Formula  Symmetry  Functional  Remark  Magnetic moment [μB/atom]
RbLiS  P4/nmm  r2SCAN  -  0.0
Al2Si4O10(O2)  P-1  r²SCAN+rVV10  -  0.0
KBiSe2  R-3m  r²SCAN+rVV10  -  0.0
Cu6Mn9O20  Cm  r²SCAN+U  -  0.8
CaAg2SiSe4  I222  HSE06  -  0.0
Y2Co3Ge5  Ibam  r2SCAN  -  0.1
MgBe7Cd8Sn16P32  P-4  r²SCANh  -  0.0
PdGeS3  C2/m  r²SCAN+rVV10  -  0.0
Sr4Ir3O10  P21/c  r2SCAN  the magnetic order is undecided  0.1
BaNd2NiO5  Immm  HSE06  4f moments left out  0.0
Ca2Ge3O8  C2/m  PBEsol  -  0.0
La3Au4  R-3  r2SCAN  -  0.0